Relaxed structures from a DFT study of these cases:
- an N dangling bond (backed by two Si and one Al) with added F near the interface of Si3N4 on the polar faces of Al0.25Ga0.75N
- an N dangling bond (backed by two Si and one Al) near the interface of Si3N4 on the polar faces of Al0.25Ga0.75N

They can include metastable forms and reference structures, such as a clean host or a free molecule. Learned potentials proposed many of the starting structures, and made any amorphous part.

A periodic cell (Al20FGa55H20N146Si50, charge -2), relaxed in r2SCAN:
292
Lattice="11.4786 0 0 -0.4415 11.4701 0 -0.3003 -0.2072 23.7841" pbc="T T T"
H 7.292 10.331 0.011
N 10.202 1.195 0.477
N 0.044 6.624 0.538
N 9.176 4.402 0.679
N 6.996 1.98 0.776
N 3.832 2.713 0.828
N 0.752 3.518 0.836
N 6.094 5.025 0.756
N 2.13 8.896 0.828
N 10.569 9.678 0.81
N 4.31 11.076 0.775
N 1.64 0.415 0.937
N 3.107 5.806 0.925
N 8.31 7.369 0.911
N 5.249 8.04 0.894
N 7.477 10.424 0.999
Ga 8.748 2.496 1.24
Ga 10.147 7.854 1.328
Al 9.259 10.967 1.309
Ga 6.541 0.277 1.416
Ga 3.365 0.893 1.431
Al 0.411 1.677 1.353
Ga 5.691 3.189 1.387
Ga 2.583 4.1 1.448
Ga 10.954 4.87 1.397
Ga 7.838 5.571 1.438
Al 4.768 6.267 1.437
Ga 1.796 7.046 1.365
Al 0.846 10.187 1.404
Ga 6.993 8.632 1.527
Ga 3.907 9.328 1.486
N 8.802 2.522 3.242
N 9.242 10.942 3.221
N 0.37 1.761 3.264
N 5.67 3.331 3.342
N 10.975 4.853 3.306
N 10.113 7.847 3.284
N 0.872 10.079 3.31
N 6.54 0.213 3.36
N 3.5 0.961 3.373
N 2.585 4.067 3.393
N 7.833 5.553 3.36
N 4.832 6.334 3.357
N 1.746 7.116 3.359
N 6.958 8.617 3.432
N 3.906 9.324 3.407
Ga 1.694 0.449 3.92
Ga 10.109 1.248 3.938
Ga 7.008 2.025 3.922
Al 3.052 5.837 3.93
Ga 10.561 9.653 3.93
Ga 3.912 2.763 3.982
Ga 0.817 3.526 3.967
Ga 9.212 4.295 3.951
Al 6.095 5.066 3.972
Ga -0.021 6.616 3.994
Ga 8.342 7.35 3.976
Al 5.228 8.083 4.005
Al 2.147 8.86 3.991
Ga 7.469 10.436 3.959
Ga 4.355 11.15 4.026
N 3.013 5.86 5.849
N 1.706 0.469 5.882
N 10.112 1.24 5.882
N 7.006 1.981 5.879
N 3.909 2.768 5.915
N 0.792 3.56 5.915
N 9.27 4.317 5.893
N 6.118 5.061 5.852
N -0.014 6.574 5.939
N 8.349 7.375 5.905
N 5.207 8.142 5.873
N 2.177 8.862 5.882
N 10.555 9.66 5.873
N 7.446 10.461 5.899
N 4.388 11.143 5.968
Al 6.579 0.231 6.505
Ga 8.78 2.515 6.513
Ga 5.683 3.276 6.536
Ga 2.588 4.067 6.537
Al 11 4.819 6.53
Ga 7.887 5.573 6.504
Ga 4.789 6.344 6.538
Al 1.738 7.113 6.51
Ga 10.126 7.887 6.546
Ga 6.984 8.655 6.515
Al 3.907 9.373 6.517
Ga 9.231 10.926 6.544
Ga 3.466 0.982 6.558
Ga 0.4 1.751 6.561
Ga 0.85 10.152 6.563
N 6.598 0.246 8.38
N 8.784 2.526 8.442
N 11.013 4.813 8.417
N 7.843 5.573 8.429
N 1.748 7.122 8.39
N 6.951 8.644 8.447
N 3.934 9.343 8.383
N 3.439 1.024 8.502
N 0.435 1.722 8.516
N 5.647 3.307 8.483
N 2.636 4.025 8.49
N 4.845 6.352 8.484
N 10.119 7.929 8.477
N 0.867 10.205 8.518
N 9.244 10.93 8.482
Ga 9.219 4.334 9.04
Ga -0.015 6.629 9.05
Ga 8.322 7.384 9.039
Ga 4.369 11.149 8.994
Ga 10.107 1.251 9.115
Ga 7.005 2.021 9.09
Al 3.922 2.769 9.119
Ga 0.862 3.538 9.145
Al 6.118 5.061 9.063
Ga 3.043 5.841 9.118
Al 5.219 8.138 9.092
Ga 7.458 10.424 9.084
Al 1.733 0.467 9.166
Ga 2.191 8.887 9.173
Ga 10.586 9.711 9.219
N 6.134 5.034 10.934
N 8.344 7.403 10.937
N 4.392 11.104 10.86
N 7.077 2.021 11.042
N 3.932 2.761 11.028
N 9.213 4.332 10.953
N 2.989 5.849 11.05
N 0.002 6.664 10.961
N 5.186 8.169 10.964
N 7.484 10.42 11.025
N 1.698 0.477 11.073
N 10.094 1.311 11.051
N 0.838 3.517 11.132
N 2.192 8.832 11.106
N 10.575 9.77 11.219
Ga 6.527 0.188 11.546
Ga 10.984 4.892 11.538
Ga 3.549 0.898 11.595
Al 0.382 1.721 11.645
Al 8.812 2.595 11.582
Ga 7.858 5.638 11.591
Ga 4.793 6.343 11.605
Ga 10.105 7.92 11.625
Ga 6.962 8.625 11.598
Ga 5.709 3.267 11.668
Al 1.708 7.089 11.717
Ga 2.632 4.07 11.802
Ga 9.155 11.035 11.778
Al 3.893 9.437 11.875
Ga 0.976 10.111 11.946
F 3.013 10.856 12.823
H 0.254 1.526 13.221
N 6.141 -0.049 13.351
H 4.133 1.422 13.446
N 8.951 2.929 13.391
N 10.777 5.182 13.459
N 8.075 5.753 13.498
N 5.11 6.053 13.464
N 9.967 7.8 13.509
N 6.944 8.272 13.473
N 1.391 7.025 13.57
N 3.951 8.495 13.557
N 5.655 3.199 13.712
N 2.99 4.241 13.67
N 9.025 -0.018 13.803
H -0.019 4.527 13.868
Si 9.143 4.55 13.933
N 1.293 9.583 13.907
H 6.612 3.452 13.97
Si 8.358 7.402 14.007
Si 5.382 7.639 14.039
Si -0.222 6.828 14.117
Si 4.612 4.635 14.203
Si 5.458 1.283 14.293
H 0.442 2.633 14.294
Si 2.402 8.262 14.313
H 9.311 10.961 14.368
Si 6.933 11.172 14.471
Si 8.795 1.702 14.569
N 0.556 3.365 15.011
N 7.211 1.357 15.112
Si 2.185 3.874 15.118
Si 0.824 10.514 15.154
N 1.502 0.734 15.376
N 9.198 4.309 15.605
N 10.606 10.631 15.6
N 3.345 2.694 15.722
N 8.443 7.828 15.725
N 4.629 0.41 15.763
N 10.074 1.823 15.776
N 5.657 7.625 15.768
N 6.577 10.157 15.786
N -0.398 6.773 15.882
Si 10.61 3.439 16.02
N 4.707 4.792 15.954
Si -0.123 0.79 16.144
Si 3.012 1.118 16.131
N 2.761 7.992 16.066
H 9.05 5.112 16.201
N 1.95 5.215 16.266
Si 7.001 8.562 16.278
Si 5.232 10.828 16.739
Si 4.527 3.297 16.826
Si 9.788 7.568 16.751
Si 4.345 7.907 16.756
N 1.241 10.001 16.814
H 6.37 1.984 16.87
Si 0.499 5.736 17.001
Si 3.453 5.36 17.056
Si -0.403 10.194 17.203
N 4.223 9.549 17.41
N 11.06 4.187 17.472
Si 2.483 9.128 17.452
N 5.691 2.32 17.568
H 6.793 6.027 17.699
N 2.586 1.312 17.793
N 10.272 8.893 17.825
N -0.164 0.317 17.898
N 6.849 0.087 18.028
N 9.386 6.417 17.952
N 4.062 6.662 17.969
N 7.07 8.738 18.008
N 3.499 3.968 18.064
H 2.031 0.575 18.199
H 8.742 2.118 18.484
N 0.597 6.72 18.456
Si 7.914 5.975 18.649
Si 7.359 10.329 18.725
Si 2.655 2.701 18.782
Si 10.048 3.867 18.902
Si 5.926 1.243 18.985
N 9.611 2.189 19.01
N 8.339 4.411 19.197
Si 10.556 6.49 19.226
N 2.1 8.818 19.217
Si 10.337 0.669 19.292
N 8.96 10.648 19.388
Si 10.094 9.272 19.519
Si 6.485 8.103 19.565
Si 4.263 6.255 19.674
N 4.971 -0.076 19.819
N 1.27 3.001 19.815
Si 1.598 7.242 19.801
N 10.91 4.955 19.94
N 3.761 2.295 20.014
N 5.419 4.884 20.032
N 2.552 5.83 20.142
N 7.486 6.844 20.108
N 4.883 7.901 20.142
N 6.375 2.455 20.22
N 9.897 7.743 20.191
N 6.626 9.731 20.174
Si 7.095 4.02 20.286
N 2.13 0.29 20.382
Si 1.707 10.034 20.447
Si 1.11 4.629 20.46
N -0.042 9.865 20.48
Si 4.877 3.35 20.603
Si 3.763 0.727 20.652
Si 4.774 9.719 20.655
Si 1.118 1.578 20.905
N 10.976 0.918 21.013
H -0.396 10.689 20.981
Si 8.681 7.352 21.324
N 0.703 7.351 21.432
H 0.164 8.217 21.387
N 3.133 9.857 21.547
Si 7.254 10.074 21.765
N 8.363 0.265 22.027
N 7.345 4.295 22.031
N 0.764 4.812 22.181
N 9.537 6.013 22.226
N 8.198 8.728 22.182
N 4.065 0.927 22.335
N 4.507 3.633 22.268
N 5.529 10.133 22.266
H 7.559 0.805 22.369
Si 9.803 1.243 22.374
N 1.659 2.282 22.395
N 10.101 3.022 22.384
H 5.479 6.131 22.386
Si -0.169 6.227 22.498
Si 8.953 4.389 22.685
Si 5.765 4.738 22.783
Si 4.048 10.815 22.807
Si 3.418 2.403 22.889
Si 0.365 3.336 22.895
H 1.907 8.668 23.59
H 10.215 9.445 23.569
H 7.958 7.325 23.684
H 4.977 7.896 23.657

A periodic cell (Al20FGa55H20N146Si50, charge -2), relaxed in r2SCAN:
292
Lattice="11.4786 0 0 -0.4415 11.4701 0 -0.3003 -0.2072 23.7841" pbc="T T T"
H 7.246 10.33 0.012
N 10.196 1.196 0.474
N 0.046 6.619 0.525
N 9.175 4.401 0.678
N 6.988 1.977 0.779
N 3.827 2.708 0.827
N 0.751 3.515 0.823
N 6.085 5.024 0.763
N 2.123 8.893 0.824
N 10.56 9.674 0.804
N 4.304 11.074 0.773
N 1.633 0.41 0.935
N 3.101 5.801 0.934
N 8.301 7.364 0.904
N 5.24 8.037 0.896
N 7.464 10.42 0.995
Ga 8.742 2.491 1.232
Al 0.403 1.674 1.343
Ga 10.14 7.847 1.31
Al 9.246 10.963 1.298
Ga 6.531 0.275 1.417
Ga 3.358 0.888 1.424
Ga 5.683 3.185 1.385
Ga 2.576 4.091 1.442
Ga 10.954 4.866 1.385
Ga 7.833 5.565 1.433
Al 4.761 6.264 1.439
Ga 1.788 7.043 1.359
Al 0.836 10.182 1.398
Ga 6.985 8.629 1.525
Ga 3.899 9.326 1.483
N 8.786 2.51 3.242
N 9.223 10.931 3.216
N 0.356 1.75 3.258
N 5.657 3.316 3.345
N 10.963 4.84 3.297
N 10.1 7.835 3.272
N 0.857 10.069 3.307
N 6.522 0.202 3.361
N 3.487 0.949 3.37
N 2.573 4.052 3.39
N 7.821 5.542 3.355
N 4.82 6.325 3.359
N 1.733 7.107 3.355
N 6.943 8.608 3.433
N 3.892 9.315 3.406
Ga 1.681 0.439 3.912
Ga 10.094 1.236 3.93
Ga 6.992 2.009 3.925
Ga 9.2 4.282 3.941
Al 3.038 5.824 3.917
Ga 10.543 9.642 3.917
Ga 3.897 2.748 3.981
Ga 0.803 3.513 3.958
Al 6.082 5.052 3.964
Ga -0.036 6.604 3.98
Ga 8.328 7.338 3.964
Al 5.212 8.074 4.005
Al 2.133 8.85 3.986
Ga 7.45 10.43 3.959
Ga 4.339 11.139 4.027
N 6.099 5.038 5.844
N 2.994 5.838 5.837
N 1.69 0.454 5.878
N 10.092 1.222 5.877
N 6.981 1.952 5.89
N 3.889 2.743 5.919
N 0.772 3.54 5.907
N 9.249 4.297 5.886
N -0.034 6.554 5.926
N 8.329 7.356 5.895
N 5.185 8.126 5.878
N 2.16 8.846 5.881
N 10.529 9.645 5.862
N 7.414 10.452 5.905
N 4.363 11.124 5.971
Al 6.539 0.207 6.533
Ga 8.757 2.494 6.506
Ga 5.662 3.255 6.533
Ga 2.567 4.047 6.527
Al 10.98 4.798 6.516
Ga 7.866 5.554 6.491
Ga 4.768 6.318 6.518
Al 1.719 7.091 6.491
Ga 10.107 7.868 6.526
Ga 6.969 8.64 6.503
Al 3.887 9.362 6.525
Ga 0.825 10.137 6.546
Ga 9.204 10.91 6.536
Ga 3.449 0.956 6.57
Ga 0.381 1.733 6.552
N 6.526 0.212 8.428
N 8.753 2.499 8.437
N 10.991 4.787 8.403
N 7.817 5.549 8.417
N 1.725 7.091 8.371
N 6.935 8.624 8.436
N 3.914 9.327 8.402
N 3.417 0.991 8.522
N 0.413 1.698 8.509
N 5.623 3.28 8.479
N 2.611 4.001 8.479
N 4.822 6.315 8.465
N 10.096 7.903 8.455
N 0.834 10.182 8.501
N 9.201 10.91 8.475
Ga 9.196 4.311 9.02
Ga -0.04 6.604 9.029
Ga 8.304 7.358 9.016
Al 5.209 8.092 9.044
Ga 10.083 1.228 9.102
Ga 6.975 1.994 9.094
Al 3.895 2.745 9.116
Ga 0.84 3.513 9.138
Al 6.096 5.029 9.054
Ga 3.019 5.814 9.106
Ga 2.15 8.856 9.134
Ga 7.418 10.407 9.094
Ga 4.302 11.119 9.102
Al 1.706 0.44 9.168
Ga 10.548 9.686 9.189
N 9.193 4.316 10.929
N 6.116 4.993 10.933
N -0.019 6.645 10.938
N 8.326 7.376 10.914
N 5.201 8.09 10.91
N 10.066 1.29 11.032
N 7.044 1.986 11.047
N 3.905 2.748 11.006
N 2.966 5.836 11.041
N 7.419 10.415 11.042
N 4.259 11.037 11.031
N 1.656 0.434 11.064
N 0.821 3.493 11.125
N 2.16 8.808 11.068
N 10.525 9.741 11.175
Ga 10.968 4.871 11.522
Ga 6.454 0.172 11.615
Al 0.351 1.696 11.645
Al 8.794 2.58 11.56
Ga 5.669 3.221 11.641
Ga 7.844 5.614 11.575
Ga 4.78 6.284 11.598
Ga 10.081 7.894 11.606
Ga 6.962 8.597 11.573
Ga 3.44 0.938 11.734
Al 1.675 7.073 11.7
Al 3.907 9.244 11.719
Ga 2.618 4.052 11.799
Ga 9.126 11.018 11.764
Ga 0.897 10.088 11.895
H 0.228 1.51 13.218
H 3.527 1.082 13.283
N 9.009 2.95 13.352
N 10.786 5.218 13.43
N 6.941 8.285 13.448
N 6.193 0.135 13.45
N 8.065 5.749 13.479
N 5.098 6.071 13.466
N 9.948 7.812 13.492
N 3.957 8.558 13.481
N 1.374 7.11 13.552
N 5.656 3.158 13.748
N 3.002 4.263 13.659
N 9.107 -0.015 13.77
N 1.337 9.739 13.766
H 6.619 3.486 13.905
H -0.011 4.561 13.858
Si 9.166 4.572 13.913
Si 8.347 7.402 13.996
Si 5.38 7.672 14.016
Si -0.228 6.859 14.105
Si 4.604 4.651 14.221
H 0.468 2.665 14.302
Si 2.394 8.364 14.251
H 9.413 10.965 14.347
Si 5.829 1.444 14.547
Si 8.961 1.723 14.529
Si 7.045 11.204 14.491
N 0.565 3.452 14.956
Si 2.204 3.883 15.115
Si 0.947 10.641 15.13
N 7.447 1.41 15.191
F 2.8 10.93 15.302
N 1.435 0.875 15.427
N 10.633 10.666 15.531
N 9.228 4.338 15.581
N 3.368 2.695 15.7
N 5.655 7.692 15.737
N 8.433 7.809 15.714
N 10.136 1.874 15.776
N 6.675 10.206 15.809
N 4.972 0.759 15.906
N -0.394 6.787 15.865
Si 3.088 1.069 16.041
Si 10.65 3.486 16.005
N 4.737 4.792 15.956
N 2.778 8.075 16.008
Si -0.112 0.806 16.154
H 9.051 5.13 16.182
N 1.981 5.251 16.247
Si 7.019 8.587 16.28
Si 9.782 7.561 16.741
Si 4.344 7.979 16.727
Si 4.555 3.281 16.834
N 1.173 9.974 16.795
Si 5.352 10.938 16.775
H 6.508 2.172 17.045
Si 3.481 5.368 17.049
Si 0.527 5.766 16.984
Si -0.454 10.182 17.128
Si 2.486 9.204 17.415
N 4.246 9.649 17.353
N -0.388 4.211 17.463
N 5.796 2.493 17.705
H 6.804 6.028 17.701
N 2.712 1.252 17.758
N 10.216 8.902 17.794
N -0.188 0.298 17.881
N 9.395 6.407 17.944
N 4.073 6.7 17.936
N 3.494 3.966 18.044
N 7.069 8.762 18.008
N 6.912 0.145 18.082
H 2.13 0.521 18.143
H 8.784 2.122 18.445
N 0.604 6.752 18.436
Si 2.689 2.662 18.744
Si 7.926 5.973 18.65
Si 7.387 10.345 18.751
Si 10.069 3.874 18.894
Si 5.961 1.291 19.046
N 9.634 2.197 19.001
N 8.357 4.417 19.215
Si 10.572 6.495 19.213
N 2.134 8.841 19.192
Si 10.352 0.668 19.281
N 8.979 10.647 19.412
Si 10.112 9.277 19.497
Si 4.274 6.274 19.648
Si 6.496 8.111 19.559
N 5.009 -0.063 19.839
N 1.304 2.99 19.79
Si 1.616 7.264 19.773
N 10.941 4.961 19.925
N 3.8 2.298 19.995
N 5.425 4.897 20.031
N 2.565 5.843 20.11
N 7.499 6.854 20.102
N 4.893 7.913 20.13
N 9.914 7.748 20.178
N 6.643 9.731 20.185
N 6.403 2.466 20.312
Si 7.106 4.038 20.304
N 2.152 0.3 20.366
Si 1.142 4.627 20.433
Si 1.727 10.044 20.425
N -0.019 9.865 20.458
Si 3.784 0.734 20.648
Si 4.886 3.366 20.616
Si 4.792 9.728 20.656
Si 1.133 1.58 20.888
N 10.991 0.924 21.006
H -0.378 10.684 20.963
Si 8.699 7.359 21.314
N 0.723 7.358 21.417
H 0.184 8.225 21.377
N 3.148 9.865 21.538
Si 7.27 10.073 21.773
N 8.373 0.265 22.023
N 7.344 4.337 22.047
N 0.786 4.81 22.162
N 9.555 6.015 22.213
N 8.217 8.726 22.188
H 7.564 0.814 22.337
N 4.072 0.934 22.336
N 4.495 3.651 22.275
N 5.542 10.133 22.276
Si 9.811 1.247 22.361
N 1.666 2.282 22.384
N 10.102 3.028 22.377
H 5.457 6.147 22.4
Si -0.15 6.226 22.475
Si 8.956 4.401 22.684
Si 5.756 4.754 22.789
Si 4.055 10.818 22.802
Si 3.418 2.406 22.886
Si 0.371 3.339 22.878
H 1.9 8.666 23.586
H 10.203 9.442 23.564
H 7.945 7.324 23.677
H 4.968 7.89 23.659

A periodic cell (Al20FGa55H20N146Si50, charge -1, net moment 1 μB), relaxed in r2SCAN:
292
Lattice="11.4786 0 0 -0.4415 11.4701 0 -0.3003 -0.2072 23.7841" pbc="T T T"
H 7.288 10.328 0.015
N 10.202 1.196 0.477
N 0.045 6.625 0.54
N 9.176 4.403 0.681
N 6.996 1.98 0.778
N 3.833 2.714 0.831
N 0.752 3.519 0.838
N 6.093 5.025 0.759
N 2.131 8.896 0.831
N 10.569 9.678 0.812
N 4.309 11.079 0.779
N 1.641 0.416 0.939
N 3.107 5.805 0.93
N 8.31 7.368 0.915
N 5.249 8.041 0.898
N 7.476 10.424 1.002
Ga 8.747 2.497 1.242
Ga 10.147 7.855 1.329
Al 9.259 10.967 1.31
Ga 6.542 0.278 1.419
Ga 3.364 0.894 1.435
Al 0.411 1.678 1.354
Ga 5.691 3.189 1.39
Ga 10.955 4.87 1.399
Ga 7.838 5.57 1.442
Al 4.768 6.268 1.441
Ga 1.797 7.047 1.368
Al 0.846 10.187 1.405
Ga 2.583 4.1 1.451
Ga 6.993 8.632 1.531
Ga 3.907 9.328 1.489
N 8.803 2.521 3.245
N 9.242 10.941 3.224
N 0.37 1.761 3.267
N 5.67 3.33 3.347
N 10.975 4.851 3.309
N 10.113 7.846 3.287
N 0.872 10.079 3.313
N 6.54 0.212 3.364
N 3.499 0.961 3.378
N 2.585 4.066 3.398
N 7.833 5.552 3.364
N 4.832 6.333 3.361
N 1.746 7.115 3.363
N 6.958 8.616 3.437
N 3.907 9.324 3.411
Ga 1.694 0.448 3.919
Ga 10.109 1.247 3.938
Ga 7.009 2.024 3.921
Al 3.052 5.836 3.93
Ga 10.56 9.652 3.929
Ga 3.912 2.763 3.983
Ga 0.816 3.525 3.967
Ga 9.212 4.294 3.951
Al 6.095 5.065 3.974
Ga -0.021 6.615 3.994
Ga 8.342 7.349 3.976
Al 5.228 8.082 4.005
Al 2.146 8.86 3.99
Ga 7.47 10.435 3.958
Ga 4.355 11.15 4.026
N 1.705 0.468 5.885
N 10.113 1.239 5.885
N 7.006 1.98 5.883
N 3.91 2.767 5.92
N 0.792 3.557 5.919
N 9.269 4.315 5.897
N 6.117 5.059 5.858
N 3.014 5.858 5.853
N -0.015 6.571 5.942
N 8.349 7.372 5.909
N 5.207 8.14 5.877
N 2.176 8.86 5.885
N 10.555 9.659 5.875
N 7.447 10.46 5.901
N 4.387 11.142 5.972
Al 6.58 0.23 6.5
Ga 8.78 2.513 6.51
Ga 5.683 3.273 6.534
Ga 2.588 4.065 6.534
Al 10.999 4.816 6.527
Ga 7.887 5.571 6.501
Ga 4.789 6.343 6.533
Al 1.737 7.111 6.505
Ga 10.126 7.885 6.541
Ga 6.986 8.655 6.509
Al 3.906 9.372 6.511
Ga 9.232 10.925 6.54
Ga 3.465 0.98 6.554
Ga 0.4 1.749 6.559
Ga 0.85 10.151 6.558
N 6.6 0.244 8.379
N 8.784 2.522 8.445
N 11.012 4.809 8.419
N 7.843 5.571 8.431
N 1.745 7.117 8.39
N 6.952 8.643 8.448
N 3.932 9.342 8.382
N 3.438 1.023 8.505
N 0.437 1.719 8.522
N 5.647 3.304 8.489
N 2.636 4.022 8.494
N 4.844 6.351 8.489
N 10.119 7.926 8.478
N 0.867 10.201 8.52
N 9.246 10.928 8.483
Ga 9.218 4.33 9.032
Ga -0.019 6.624 9.042
Ga 8.323 7.381 9.028
Ga 4.37 11.15 8.979
Ga 10.108 1.249 9.112
Ga 7.005 2.017 9.085
Al 3.921 2.766 9.115
Ga 0.862 3.534 9.14
Al 6.119 5.058 9.055
Ga 3.04 5.837 9.105
Al 5.22 8.14 9.075
Ga 7.46 10.424 9.074
Al 1.734 0.463 9.164
Ga 2.187 8.882 9.158
Ga 10.585 9.707 9.209
N 4.396 11.1 10.849
N 6.133 5.036 10.937
N 8.343 7.401 10.934
N 7.074 2.015 11.045
N 3.929 2.755 11.036
N 9.21 4.329 10.952
N 2.992 5.848 11.05
N -0.002 6.657 10.96
N 5.186 8.175 10.96
N 7.487 10.419 11.022
N 1.704 0.466 11.083
N 10.096 1.31 11.053
N 0.841 3.515 11.136
N 2.192 8.821 11.102
N 10.576 9.764 11.22
Ga 6.528 0.182 11.544
Ga 10.98 4.884 11.533
Ga 3.553 0.883 11.586
Al 0.384 1.718 11.647
Al 8.81 2.591 11.577
Ga 7.865 5.636 11.576
Ga 4.799 6.347 11.554
Ga 10.104 7.915 11.615
Ga 6.97 8.629 11.58
Ga 5.709 3.261 11.659
Al 1.698 7.082 11.703
Ga 2.633 4.067 11.789
Al 3.89 9.435 11.827
Ga 9.159 11.034 11.77
Ga 0.971 10.103 11.931
F 3.055 10.807 12.827
H 0.257 1.53 13.224
N 6.138 -0.089 13.352
H 4.15 1.41 13.443
N 8.933 2.931 13.387
N 10.753 5.178 13.455
N 8.038 5.755 13.503
N 5.093 6.086 13.456
N 9.962 7.787 13.503
N 6.949 8.278 13.466
N 3.939 8.426 13.548
N 1.379 7.015 13.567
N 5.658 3.227 13.7
N 2.994 4.294 13.675
N 9.029 -0.021 13.803
H -0.051 4.514 13.868
Si 9.121 4.548 13.935
N 1.311 9.576 13.915
H 6.619 3.459 13.96
Si 8.361 7.405 14.014
Si -0.237 6.811 14.12
Si 5.426 7.667 14.064
Si 4.614 4.616 14.221
Si 5.46 1.251 14.3
H 0.447 2.639 14.291
Si 2.362 8.234 14.341
H 9.32 10.961 14.365
Si 6.941 11.158 14.469
Si 8.795 1.698 14.559
N 0.553 3.377 15.003
N 7.201 1.35 15.087
Si 2.175 3.896 15.128
Si 0.831 10.517 15.16
N 1.505 0.737 15.366
N 9.188 4.311 15.605
N 10.613 10.628 15.595
N 3.345 2.707 15.701
N 8.445 7.834 15.726
N 4.628 0.409 15.76
N 10.074 1.825 15.764
N 5.665 7.636 15.776
N 6.581 10.158 15.792
N -0.4 6.772 15.881
Si 10.604 3.442 16.02
N 4.713 4.803 15.955
Si -0.125 0.79 16.14
Si 3.01 1.128 16.123
N 2.767 7.997 16.067
H 9.038 5.109 16.207
N 1.95 5.231 16.268
Si 7.014 8.572 16.301
Si 4.527 3.301 16.826
Si 9.79 7.571 16.758
Si 4.348 7.911 16.769
N 1.245 10.004 16.814
Si 5.238 10.835 16.752
H 6.374 1.991 16.875
Si 0.493 5.737 17.01
Si 3.452 5.366 17.066
Si -0.402 10.197 17.204
N 4.224 9.552 17.408
N 11.059 4.189 17.468
Si 2.484 9.136 17.468
N 5.686 2.321 17.564
H 6.796 6.033 17.702
N 2.582 1.326 17.78
N 10.272 8.897 17.824
N -0.165 0.322 17.89
N 6.845 0.092 18.029
N 9.386 6.419 17.954
N 4.067 6.667 17.972
N 7.074 8.744 18.019
N 3.495 3.968 18.055
H 2.027 0.587 18.185
H 8.729 2.124 18.506
N 0.596 6.726 18.455
Si 7.915 5.978 18.655
Si 7.359 10.338 18.736
Si 2.656 2.704 18.785
Si 10.048 3.87 18.905
Si 5.917 1.248 18.993
N 9.614 2.193 19.004
N 8.341 4.413 19.198
Si 10.556 6.494 19.232
N 2.101 8.821 19.218
Si 10.34 0.675 19.293
N 8.963 10.655 19.385
Si 10.093 9.276 19.522
Si 6.489 8.108 19.579
Si 4.268 6.259 19.685
N 4.97 -0.077 19.818
N 1.276 3.005 19.816
Si 1.598 7.244 19.806
N 10.914 4.957 19.938
N 3.776 2.292 19.999
N 5.419 4.886 20.028
N 2.555 5.833 20.137
N 7.488 6.846 20.113
N 4.884 7.906 20.144
N 6.38 2.458 20.219
N 9.896 7.747 20.192
N 6.628 9.737 20.18
Si 7.099 4.023 20.292
N 2.131 0.296 20.374
Si 1.112 4.631 20.466
N -0.041 9.87 20.476
Si 1.708 10.04 20.45
Si 4.88 3.352 20.606
Si 3.764 0.728 20.654
Si 4.773 9.723 20.662
Si 1.118 1.58 20.908
N 10.977 0.921 21.01
H -0.396 10.694 20.979
Si 8.684 7.355 21.331
N 0.703 7.353 21.43
H 0.165 8.218 21.387
N 3.132 9.863 21.547
Si 7.254 10.08 21.773
N 8.362 0.269 22.027
N 7.345 4.299 22.033
N 0.766 4.814 22.183
N 9.54 6.014 22.226
N 8.199 8.732 22.183
N 4.065 0.931 22.334
N 4.506 3.635 22.268
N 5.527 10.137 22.269
H 7.56 0.811 22.37
Si 9.803 1.245 22.379
N 1.661 2.285 22.395
N 10.102 3.024 22.384
H 5.475 6.131 22.387
Si -0.167 6.228 22.503
Si 8.953 4.391 22.689
Si 5.763 4.739 22.788
Si 4.047 10.819 22.813
Si 3.418 2.405 22.893
Si 0.365 3.338 22.898
H 1.908 8.668 23.594
H 10.216 9.446 23.572
H 7.956 7.322 23.688
H 4.977 7.896 23.662
